First-principles data

| compound | symmetry | case | method | remark | surface energy [J/m2] |
|---|---|---|---|---|---|
| gamma-cadmium(II) hydroxide | - | (11-1) facet | r²SCAN | - | 0.62 |
| ordered IrAsTe0.375Se0.625 | P1, #1 | (100) facet | r2SCAN+rVV10 | - | 1.13 |
| Be4P2BrCl | I-42m | (112) surface | r2SCAN+rVV10 | - | 0.67 |
| Sn8Ge23TcTe32 | Cm, #8 | (201) facet | r2SCAN+rVV10 | - | 0.39 |
| ordered Sr0.5Ca0.5SO4 | P-1, #2 | (100) facet | r²SCAN | - | 0.39 |
| Hf3TiGe7TcF32 | Cm, #8 | (201) facet | r2SCAN+rVV10 | may be polar | 0.17 |
| Tl2Hf5TaSb3S18 | P321 | (0001) surface | r²SCAN | - | 0.05 |
| ScPtGa2 | Cmcm | (010) surface | r²SCAN | - | 1.41 |
| NbBi2AgTe2O10 | P-1, #2 | (010) facet | r²SCAN | - | 0.39 |
| MnP-type rhodium monogermanide | - | (011) facet | r²SCAN | - | 1.34 |
| FeCu2Al7 | P4/mnc | (101) surface, no spin | r²SCAN | - | 1.44 |
| ordered Cd0.5Zn0.5F2 | I41/a, #88 | (101) facet | r²SCAN | perhaps lowered by a distortion | 0.64 |